Task: estimate the scalar-relativistic LDA result for an isolated Ca⁰–Cs⁰ atom pair (lowest-energy state found, classical scattering from the repulsive branch, as a function of c.m. collision energy) (remark: not checked against measurements).
Answer: momentum-transfer cross section at 100 eV 5.15 Å², momentum-transfer cross section at 300 eV 3.00 Å², momentum-transfer cross section at 1000 eV 1.48 Å² and momentum-transfer cross section at 3000 eV 0.734 Å²

Q: What does scalar-relativistic MP2 give for an isolated pair of neutral Ne and Pd atoms (lowest electronic state found, classical scattering by the repulsive part of the potential, by centre-of-mass energy) (remark: not checked against measurements)?
A: The momentum-transfer cross section at 100 eV is 3.20 Å², the momentum-transfer cross section at 300 eV is 1.88 Å², the momentum-transfer cross section at 1000 eV is 0.942 Å² and the momentum-transfer cross section at 3000 eV is 0.443 Å².

Task: estimate the scalar-relativistic CCSD(T) result for an isolated pair of neutral B and Ne atoms (lowest electronic state found, classical scattering by the repulsive part of the potential, by centre-of-mass energy) (remark: not checked against measurements; less sure, as one determinant describes the pair poorly).
Answer: momentum-transfer cross section at 1000 eV 0.246 Å² and momentum-transfer cross section at 3000 eV 0.0793 Å²

Q: What does scalar-relativistic r2SCAN give for an isolated Fe⁰–Re⁰ atom pair (lowest-energy state found, classical scattering from the repulsive branch, as a function of c.m. collision energy) (remark: not checked against measurements)?
A: The momentum-transfer cross section at 100 eV is 3.88 Å², the momentum-transfer cross section at 300 eV is 2.60 Å², the momentum-transfer cross section at 1000 eV is 1.54 Å² and the momentum-transfer cross section at 3000 eV is 0.861 Å².

Q: What does scalar-relativistic PBE0 give for an isolated Ca⁰–Tl⁰ atom pair (lowest-energy state found, classical scattering from the repulsive branch, as a function of c.m. collision energy) (remark: not checked against measurements)?
A: The momentum-transfer cross section at 100 eV is 4.88 Å², the momentum-transfer cross section at 300 eV is 2.94 Å², the momentum-transfer cross section at 1000 eV is 1.59 Å² and the momentum-transfer cross section at 3000 eV is 0.831 Å².

Q: What does scalar-relativistic r2SCAN give for an isolated F⁰–Sb⁰ atom pair (lowest-energy state found, classical scattering from the repulsive branch, as a function of c.m. collision energy) (remark: not checked against measurements)?
A: The momentum-transfer cross section at 100 eV is 3.25 Å², the momentum-transfer cross section at 300 eV is 1.96 Å², the momentum-transfer cross section at 1000 eV is 0.958 Å² and the momentum-transfer cross section at 3000 eV is 0.445 Å².

Task: estimate the scalar-relativistic PBE0 result for an isolated Zr⁰–Re⁰ atom pair (lowest-energy state found, classical scattering from the repulsive branch, as a function of c.m. collision energy) (remark: not checked against measurements).
Answer: momentum-transfer cross section at 100 eV 4.70 Å², momentum-transfer cross section at 300 eV 3.20 Å², momentum-transfer cross section at 1000 eV 1.90 Å² and momentum-transfer cross section at 3000 eV 1.06 Å²

Task: estimate the scalar-relativistic r2SCAN result for an isolated Ag⁰–Ba⁰ atom pair (lowest-energy state found, classical scattering from the repulsive branch, as a function of c.m. collision energy) (remark: not checked against measurements).
Answer: momentum-transfer cross section at 100 eV 5.40 Å², momentum-transfer cross section at 300 eV 3.55 Å², momentum-transfer cross section at 1000 eV 2.05 Å² and momentum-transfer cross section at 3000 eV 1.11 Å²

Q: What does scalar-relativistic CCSD(T) give for an isolated pair of neutral Li and K atoms (lowest electronic state found, classical scattering by the repulsive part of the potential, by centre-of-mass energy) (remark: not checked against measurements)?
A: The momentum-transfer cross section at 100 eV is 1.74 Å², the momentum-transfer cross section at 300 eV is 0.761 Å², the momentum-transfer cross section at 1000 eV is 0.283 Å² and the momentum-transfer cross section at 3000 eV is 0.0920 Å².

Q: What does scalar-relativistic ωB97M-V give for an isolated Ag⁰–I⁰ atom pair (lowest-energy state found, classical scattering from the repulsive branch, as a function of c.m. collision energy) (remark: not checked against measurements)?
A: The momentum-transfer cross section at 100 eV is 5.40 Å², the momentum-transfer cross section at 300 eV is 3.57 Å², the momentum-transfer cross section at 1000 eV is 2.04 Å² and the momentum-transfer cross section at 3000 eV is 1.10 Å².

Task: estimate the scalar-relativistic PBE0 result for an isolated V⁰–Kr⁰ atom pair (lowest-energy state found, classical scattering from the repulsive branch, as a function of c.m. collision energy) (remark: not checked against measurements).
Answer: momentum-transfer cross section at 100 eV 4.12 Å², momentum-transfer cross section at 300 eV 2.47 Å², momentum-transfer cross section at 1000 eV 1.26 Å² and momentum-transfer cross section at 3000 eV 0.615 Å²

Q: What does scalar-relativistic MP2 give for an isolated C⁰–Os⁰ atom pair (lowest-energy state found, classical scattering from the repulsive branch, as a function of c.m. collision energy) (remark: not checked against measurements)?
A: The momentum-transfer cross section at 100 eV is 2.53 Å².

Task: estimate the scalar-relativistic MP2 result for an isolated Si⁰–Sn⁰ atom pair (lowest-energy state found, classical scattering from the repulsive branch, as a function of c.m. collision energy) (remark: not checked against measurements; the basis may hold a barely bound electron too tightly).
Answer: momentum-transfer cross section at 3000 eV 0.584 Å²

Task: estimate the scalar-relativistic LDA result for an isolated Mn⁰–Co⁰ atom pair (lowest-energy state found, classical scattering from the repulsive branch, as a function of c.m. collision energy) (remark: not checked against measurements).
Answer: momentum-transfer cross section at 100 eV 2.90 Å², momentum-transfer cross section at 300 eV 1.85 Å², momentum-transfer cross section at 1000 eV 1.02 Å² and momentum-transfer cross section at 3000 eV 0.539 Å²

Q: What does scalar-relativistic MP2 give for an isolated pair of neutral Be and Ta atoms (lowest electronic state found, classical scattering by the repulsive part of the potential, by centre-of-mass energy) (remark: not checked against measurements)?
A: The momentum-transfer cross section at 100 eV is 2.33 Å², the momentum-transfer cross section at 300 eV is 1.31 Å², the momentum-transfer cross section at 1000 eV is 0.613 Å² and the momentum-transfer cross section at 3000 eV is 0.271 Å².

Q: What does scalar-relativistic r2SCAN give for an isolated Ir⁰–Pb⁰ atom pair (lowest-energy state found, classical scattering from the repulsive branch, as a function of c.m. collision energy) (remark: not checked against measurements)?
A: The momentum-transfer cross section at 100 eV is 6.03 Å², the momentum-transfer cross section at 300 eV is 4.03 Å², the momentum-transfer cross section at 1000 eV is 2.38 Å² and the momentum-transfer cross section at 3000 eV is 1.38 Å².

Q: What does scalar-relativistic ωB97M-V give for an isolated Ar⁰–Ba⁰ atom pair (lowest-energy state found, classical scattering from the repulsive branch, as a function of c.m. collision energy) (remark: not checked against measurements)?
A: The momentum-transfer cross section at 100 eV is 5.20 Å², the momentum-transfer cross section at 300 eV is 3.00 Å², the momentum-transfer cross section at 1000 eV is 1.44 Å² and the momentum-transfer cross section at 3000 eV is 0.703 Å².

Q: What does scalar-relativistic MP2 give for an isolated pair of neutral Ne and Ba atoms (lowest electronic state found, classical scattering by the repulsive part of the potential, by centre-of-mass energy) (remark: not checked against measurements)?
A: The momentum-transfer cross section at 100 eV is 3.60 Å², the momentum-transfer cross section at 300 eV is 2.14 Å² and the momentum-transfer cross section at 1000 eV is 1.07 Å².

Q: What does scalar-relativistic r2SCAN give for an isolated Cl⁰–Se⁰ atom pair (lowest-energy state found, classical scattering from the repulsive branch, as a function of c.m. collision energy) (remark: not checked against measurements)?
A: The momentum-transfer cross section at 100 eV is 3.78 Å², the momentum-transfer cross section at 300 eV is 2.21 Å², the momentum-transfer cross section at 1000 eV is 1.08 Å² and the momentum-transfer cross section at 3000 eV is 0.520 Å².

Q: What does scalar-relativistic LDA give for an isolated V⁰–Y⁰ atom pair (lowest-energy state found, classical scattering from the repulsive branch, as a function of c.m. collision energy) (remark: not checked against measurements)?
A: The momentum-transfer cross section at 100 eV is 3.81 Å², the momentum-transfer cross section at 300 eV is 2.41 Å², the momentum-transfer cross section at 1000 eV is 1.30 Å² and the momentum-transfer cross section at 3000 eV is 0.647 Å².

Task: estimate the scalar-relativistic ωB97M-V result for an isolated N⁰–I⁰ atom pair (lowest-energy state found, classical scattering from the repulsive branch, as a function of c.m. collision energy) (remark: not checked against measurements).
Answer: momentum-transfer cross section at 100 eV 3.16 Å², momentum-transfer cross section at 300 eV 1.82 Å², momentum-transfer cross section at 1000 eV 0.868 Å² and momentum-transfer cross section at 3000 eV 0.384 Å²

Q: What does scalar-relativistic MP2 give for an isolated pair of neutral Be and Os atoms (lowest electronic state found, classical scattering by the repulsive part of the potential, by centre-of-mass energy) (remark: not checked against measurements)?
A: The momentum-transfer cross section at 100 eV is 2.33 Å², the momentum-transfer cross section at 300 eV is 1.33 Å², the momentum-transfer cross section at 1000 eV is 0.627 Å² and the momentum-transfer cross section at 3000 eV is 0.278 Å².

Task: estimate the scalar-relativistic MP2 result for an isolated C⁰–Sb⁰ atom pair (lowest-energy state found, classical scattering from the repulsive branch, as a function of c.m. collision energy) (remark: not checked against measurements).
Answer: momentum-transfer cross section at 100 eV 2.86 Å², momentum-transfer cross section at 300 eV 1.62 Å², momentum-transfer cross section at 1000 eV 0.775 Å² and momentum-transfer cross section at 3000 eV 0.336 Å²

Task: estimate the scalar-relativistic PBE0 result for an isolated pair of neutral Ag and In atoms (lowest electronic state found, classical scattering by the repulsive part of the potential, by centre-of-mass energy) (remark: not checked against measurements).
Answer: momentum-transfer cross section at 100 eV 5.39 Å², momentum-transfer cross section at 300 eV 3.49 Å², momentum-transfer cross section at 1000 eV 1.94 Å² and momentum-transfer cross section at 3000 eV 1.06 Å²

Q: What does scalar-relativistic CCSD(T) give for an isolated He⁰–N⁰ atom pair (lowest-energy state found, classical scattering from the repulsive branch, as a function of c.m. collision energy) (remark: not checked against measurements)?
A: The momentum-transfer cross section at 100 eV is 0.573 Å², the momentum-transfer cross section at 300 eV is 0.255 Å², the momentum-transfer cross section at 1000 eV is 0.0760 Å² and the momentum-transfer cross section at 3000 eV is 0.0184 Å².

Q: What does scalar-relativistic Hartree-Fock give for an isolated Cd⁰–La⁰ atom pair (lowest-energy state found, classical scattering from the repulsive branch, as a function of c.m. collision energy) (remark: not checked against measurements)?
A: The momentum-transfer cross section at 100 eV is 5.75 Å², the momentum-transfer cross section at 300 eV is 3.63 Å², the momentum-transfer cross section at 1000 eV is 2.08 Å² and the momentum-transfer cross section at 3000 eV is 1.12 Å².

Task: estimate the scalar-relativistic PBE0 result for an isolated Ca⁰–Ag⁰ atom pair (lowest-energy state found, classical scattering from the repulsive branch, as a function of c.m. collision energy) (remark: not checked against measurements).
Answer: momentum-transfer cross section at 100 eV 4.07 Å², momentum-transfer cross section at 300 eV 2.49 Å², momentum-transfer cross section at 1000 eV 1.36 Å² and momentum-transfer cross section at 3000 eV 0.682 Å²

Q: What does scalar-relativistic CCSD(T) give for an isolated Al⁰–Ge⁰ atom pair (lowest-energy state found, classical scattering from the repulsive branch, as a function of c.m. collision energy) (remark: not checked against measurements)?
A: The momentum-transfer cross section at 100 eV is 3.10 Å², the momentum-transfer cross section at 300 eV is 1.80 Å², the momentum-transfer cross section at 1000 eV is 0.905 Å² and the momentum-transfer cross section at 3000 eV is 0.416 Å².

Task: estimate the scalar-relativistic MP2 result for an isolated N⁰–Lu⁰ atom pair (lowest-energy state found, classical scattering from the repulsive branch, as a function of c.m. collision energy) (remark: not checked against measurements; less sure, as one determinant describes the pair poorly).
Answer: momentum-transfer cross section at 100 eV 2.58 Å², momentum-transfer cross section at 300 eV 1.61 Å², momentum-transfer cross section at 1000 eV 0.832 Å² and momentum-transfer cross section at 3000 eV 0.398 Å²

Task: estimate the scalar-relativistic PBE0 result for an isolated As⁰–Tl⁰ atom pair (lowest-energy state found, classical scattering from the repulsive branch, as a function of c.m. collision energy) (remark: not checked against measurements).
Answer: momentum-transfer cross section at 100 eV 4.92 Å², momentum-transfer cross section at 300 eV 3.22 Å², momentum-transfer cross section at 1000 eV 1.85 Å² and momentum-transfer cross section at 3000 eV 1.02 Å²

Q: What does scalar-relativistic Hartree-Fock give for an isolated Te⁰–Ba⁰ atom pair (lowest-energy state found, classical scattering from the repulsive branch, as a function of c.m. collision energy) (remark: not checked against measurements)?
A: The momentum-transfer cross section at 100 eV is 6.69 Å², the momentum-transfer cross section at 300 eV is 4.06 Å², the momentum-transfer cross section at 1000 eV is 2.20 Å² and the momentum-transfer cross section at 3000 eV is 1.16 Å².

Task: estimate the scalar-relativistic CCSD(T) result for an isolated Ru⁰–Ba⁰ atom pair (lowest-energy state found, classical scattering from the repulsive branch, as a function of c.m. collision energy) (remark: not checked against measurements; less sure, as one determinant describes the pair poorly).
Answer: momentum-transfer cross section at 1000 eV 1.99 Å² and momentum-transfer cross section at 3000 eV 1.08 Å²